Q: What does RPBE on rescaled r2SCAN geometries give for an excess fluorine atom in a-Ru₅₀Ta₅₀ (mean over cells, most stable site half filled in equilibrium with ideal F2 gas) (remark: not checked against measurements; a learned potential made the glass)?
A: The log10 of the gas pressure in bar (25 °C) is -43.7, the log10 of the gas pressure in bar (100 °C) is -33.2 and the log10 of the gas pressure in bar (400 °C) is -14.7.

Q: What does PBEsol on rescaled r2SCAN geometries give for an excess oxygen atom in a-Mo₂C (mean over cells, most stable site half filled in equilibrium with ideal triplet O2 gas) (remark: not checked against measurements; a most stable site has a host atom moved to another place, and a lower one may have been missed; a learned potential made the glass)?
A: The log10 of the gas pressure in bar (25 °C) is -78.7 and the log10 of the gas pressure in bar (100 °C) is -61.0.